Computed values

formula	symmetry	system	theory	remark	result
Tl₂GeF₆	Fm3̄m	(1 1 0)-oriented surface, 6.0 Å thick layer	HSE06	-	calculated minimum vertical band gap 6.146 eV
Au2Cu3InSn6	P-3m1	neutral Sn vacancy (site 2 of 3), 36-atom cell	HSE06	-	density of states within about 0.4 eV of the Fermi energy 0.334 states/eV per atom
Cs4O5At	I4	neutral O vacancy (site 2 of 2), 30-atom cell, from the pure elements	HSE06	doubtful: it includes the strain energy of another functional's geometry	defect formation energy -0.05 eV
Au₄Si	I4̄2m	-	PBEsol	-	volume 17.5 Å³/atom
Y₂AuSi₂	P4/mbm	(1 0 0)-oriented surface, 10.2 Å thick layer	r²SCAN+rVV10	doubtful: it includes the strain energy of another functional's geometry	surface formation energy 1.53 J/m²
WMn2Ga	Fm-3m	neutral Mn vacancy, 32-atom cell, from the pure elements	rVV10	-	defect formation energy 1.34 eV
PbFe₂SnO₆	Pmn2₁	-	r2SCAN	not the ground state	magnetic moment per atom 1.00 Bohr magnetons per atom
Pt₂Cu₃Zn₃	Pmmm	Cu(Pt) (q = 0), relative to the pure elements, supercell of 32 atoms	SevenNet-l3i5 (machine-learned potential)	-	defect formation energy 1.11 eV
KAgInCl₆	C2	-	LDA	-	density of states within about 0.2 eV of the Fermi energy 0.603 states/eV per atom
stannite Cu₂HgSiTe₄	I4̄2m	Ga(Cu), substituted fraction x = 1/8	r2SCAN	doubtful	energy of substitution 1.23 eV
Hg₃Zn₂SeTe₄	Imm2	(0 1 0)-oriented surface, 6.6 Å thick layer	HISS	-	calculated bandgap 1.82 eV
Y₂CuAl₃	Cm	(0 1 0)-oriented surface, 8.9 Å thick layer	PBEsol	doubtful	density of states within about 0.2 eV of the Fermi energy 0.745 states/eV per atom
LaPt2ZnSi	P4/nmm	(100) surface, 6.3 Å film	HSE06	-	density of states within about 0.2 eV of the Fermi energy 0.379 states/eV per atom
L12 TiAl₃	-	-	PBEsol+DMFT	-	maximum long-time d-shell magnetic moment in the paramagnetic phase 0.167 Bohr magnetons; instantaneous d-shell moment (maximum over sites) 1.656 Bohr magnetons
In₂Ga₄As₃Sb₃	P31m	S(As), substituted fraction x = 1/9	PET-OMat-S (machine-learned potential)	-	energy of substitution -0.25 eV
BaAg2Ge2	I4/mmm	(100) surface, 6.8 Å film	HSE06	doubtful: it includes the strain energy of another functional's geometry	surface formation energy 0.80 J/m²
V₂Co₅Ni	I4/mmm	-	BEEF-vdW	doubtful: it includes the strain energy of another functional's geometry	formation energy referenced to the Pm3̄m phases of VCo₃ and VNi₃ -19.26 meV atom⁻¹
CoSe₂	-	(100)-oriented film, with a thickness of about 9 Å	LDA	-	density of states within about 0.2 eV of the Fermi energy 0.627 states/eV per atom
CrAl₇	Fm3̄m	V(Cr) (q = 0), supercell of 32 atoms	AM05	-	density of states within about 0.4 eV of the Fermi energy 0.471 states/eV per atom; spin polarization near E_F -1.55 %; total spin moment per cell 7.985 Bohr magnetons; largest single-site spin moment (m_max) 2.656 Bohr magnetons
MnZnGa₂	P4/mmm	Cu(Zn), substituted fraction x = 1/8	r²SCAN+rVV10	-	density of states within about 0.4 eV of the Fermi energy 0.249 states/eV per atom; total spin moment per cell 0.000 Bohr magnetons; largest single-site spin moment (m_max) 3.620 Bohr magnetons
CaY₂SnO₆	R3	Zn(Ca), substituted fraction x = 1/4	PBEsol	-	calculated largest gap near E_F 3.342 eV; calculated energy of the lowest unoccupied state relative to the highest occupied state 3.342 eV
CaAu₂In₂	I4/mmm	(1 0 0)-oriented surface, 4.3 Å thick layer	HSE06	-	density of states within about 0.2 eV of the Fermi energy 0.517 states/eV per atom
Ca₂Zn₂In	P4/mbm	Al(In), substituted fraction x = 1/6	r2SCAN	-	energy of substitution 0.71 eV
MgPtPdAg	Pmmm	-	rev-vdW-DF2	-	density of states within about 0.4 eV of the Fermi energy 0.420 states/eV per atom
Na₂PtS₂	Immm	(0 1 0)-oriented surface, 16.5 Å thick layer	HSE06	-	ionisation energy 5.40 eV
V2CS	R-3m	-	HSE06	-	density of states within about 0.4 eV of the Fermi energy 0.471 states/eV per atom
TiMoPt2Al4	Pmm2	-	LAK	-	density of states within about 0.4 eV of the Fermi energy 0.596 states/eV per atom
SnPtGe	F4̄3m	-	r2SCAN	-	volume 20.5 Å³/atom
ε-InSe	P6̄m2	Ru(Se) (site 1 of 2), substituted fraction x = 1/16	PBEsol+DMFT	-	maximum long-time d-shell magnetic moment in the paramagnetic phase 1.977 Bohr magnetons; instantaneous d-shell moment (maximum over sites) 2.242 Bohr magnetons
CeOsSi₃	I4mm	(1 0 0)-oriented surface, 6.2 Å thick layer	PBEsol	-	density of states within about 0.2 eV of the Fermi energy 1.579 states/eV per atom
CdZn2S2Te	P3m1	neutral Li interstitial, 24-atom cell	HSE06	-	calculated largest gap near E_F 1.083 eV; calculated energy of the lowest unoccupied state relative to the highest occupied state 0.000 eV
CuB2C8N8	-	sheet	HSE06	-	lattice parameter along the a axis 7.188 Å; length of lattice vector b 13.30 Å; thickness between the outermost atoms 9.871 Å